Calculated properties

An F atom (in CF; bonded to C) of reacted CF2 (split into CF (on Mo) and F (on Mo)) on pristine molybdenum (110) substrate (at a coverage of 0.89/nm²) was studied in r2SCAN+rVV10 (remark: other products may be lower), where its F-C bond distance equals 1.36 Å and its z − z(top heavy atom of the adsorbate-free surface) equals 2.7 Å.
Within DFT-r2SCAN, a pair made of interstitial F and vanadium on the Si site in 4H-SiC (4H structure, net charge +2, Cs-symmetric geometry) is found to have a fluorine–carbon bond distance in the defect center of 1.455 Å and a net spin magnetic moment of 0 μ_B.
An F atom (in C2F3O2; bonded to C; one of 3 alike) of reacted CF3COOH (split into C2F3O2 (on Si) and H (on Si)) on bare (100)-oriented silicon surface with asymmetric dimers in a primitive (2×2) pattern (at a coverage of 0.85/nm²) was studied in r2SCAN+rVV10 (remark: other products may be lower), where its F-C bond distance equals 1.34 Å and its z − z(top heavy atom of the adsorbate-free surface) equals 2.5 Å.
An F atom (in C5HF6O2, which has no bond to the surface; bonded to C; one of 6 alike) of reacted hexafluoroacetylacetone (enol) (split into C5HF6O2 (with no bond to the surface) and H (on O)) on hydroxyl-covered (0001) face of alpha-Al₂O₃ bearing 15.3 bridged OH groups per square nanometre (at a coverage of 0.73/nm²) was studied in r2SCAN+rVV10 (remark: other products may be lower), where its F-C bond distance equals 1.34 Å and its z − z(top heavy atom of the adsorbate-free surface) equals 4.7 Å.